DFT results

Calculations on CoGe4NiPd2 [#6] (P = 9 GPa) with DFT (LDA) yield a longest distance from Co to its first shell of neighbours of 2.869 Å and a change in volume of -4.719 %.

Calculations on AlGaIn2S6 [#146] (R3 ordering, 50% unlike pairs) with PET-OMat-S (machine-learned potential) yield a volume of 20.5 Å³ per atom.

Calculations on zinc-blende GeSi (+2% axial strain in the [111] direction) with optB86b-vdW (remark: doubtful: the k-points may have missed a band edge, or a crossing of bands) yield an electron effective mass of 0.28 electron masses.

Calculations on F6LiPt [#148] with DFT-PBEsol yield a volume of 12.2 Å³ per atom.

With DFT-PBE, we obtain for BrCsGeI2 [#47] ((001) biaxial strain, ε = +1%) a calculated band gap of 1.51 eV.

With DFT-PBEsol, we obtain for BrCo2P [#187] ((0001) biaxial strain, ε = -1.5%) a lowest optical phonon at the zone centre (negative if imaginary) of 53.32 cm⁻¹.

Calculations on AgBr2Cu [#160] (+0.75% axial strain in the [0001] direction) with DFT-PBE yield a lattice constant a of 4.164 Å, a lattice constant c of 21.59 Å, a density of 5.090 g/cm³, a mean distance to the nearest neighbour of 2.533 Å, a shortest distance from Ag to its first shell of neighbours of 2.684 Å and a longest distance from Ag to its first shell of neighbours of 2.725 Å.

With PET-OMat-S (machine-learned potential), we obtain for MoO6Re [#123] an elastic constant C44 of 90.68 GPa.

Calculations on Ga2InN2Sb [#44] with DFT-PBEsol yield a formation energy of -0.15 eV per atom.

Calculations on Ga3AlP4 [P3m1] (-2% uniaxial strain along [0001]) with GW (G₀W₀@PBEsol) yield a calculated smallest direct gap of 2.122 eV.

With Stillinger-Weber (force field), we obtain for Cd7S5Se2 [#160] ((0001) biaxial strain, ε = -3%) an energy relative to the unstrained cell of 19.82 meV/atom and a mean in-plane stress, positive in tension of -4.261 GPa.

Calculations on Cl3I2Na5 [#12] ((001) biaxial strain, ε = +1%) with DFT-PBE (remark: doubtful) yield a hole mass (harmonic mean over directions) of 1.170 m_e.

With rigid-ion Morse (force field), we obtain for Sn3GeO8 [C2/m] (-3% biaxial strain in the (001) plane) an energy relative to the unstrained cell of 24.25 meV/atom and a mean in-plane stress, positive in tension of -11.77 GPa.

With RPBE, we obtain for FeMnTe2 [#164] (remark: doubtful) a volume of 23.3 Å³ per atom.

With DFT-PBEsol, we obtain for O6SnSr2Zr [#87] ((001) biaxial strain, ε = +2.25%) a calculated smallest direct gap of 3.960 eV.

With rev-vdW-DF2, we obtain for Sn2Si4C3Ge3 [P3m1] a volume of 16.7 Å³ per atom.

Calculations on Ga2O5Si [#58] with SevenNet-l3i5+D3(BJ) (machine-learned potential) (remark: without LO-TO splitting) yield a highest zone-center phonon of 1019 cm⁻¹.

Calculations on H2CdGeO4 [Pm] (-3% biaxial strain in the (001) plane) with SevenNet-l3i5 (machine-learned potential) yield a volume of 9.0 Å³ per atom.

Calculations on Al3Zn2 [#12] ((100) biaxial strain, ε = +2%) with PBEsol+D3 yield a calculated band gap of 0.00 eV.

Calculations on NbO8SnTi2 [#44] with DFT-PBEsol yield a largest spin moment on one atom of 0.000 μB.

With PET-OMat-S (machine-learned potential), we obtain for Ag3Cu2NiSn2 [Pmm2] (-1.5% biaxial strain in the (010) plane) a volume of 16.6 Å³ per atom.

With optB88-vdW, we obtain for GeNi2Si [#11] ((001) biaxial strain, ε = +1%) a density of states within about 0.2 eV of the Fermi level of 0.261 states/eV per atom.

Calculations on W7Mo [C2/m] (+2.4% biaxial strain in the (001) plane) with GFN1-xTB (tight binding) yield an energy relative to the unstrained cell of 27.15 meV/atom and a mean in-plane stress, positive in tension of 9.686 GPa.

With PET-OMat-S (machine-learned potential), we obtain for Ca3In [Fm-3m] a volume of 32.8 Å³ per atom.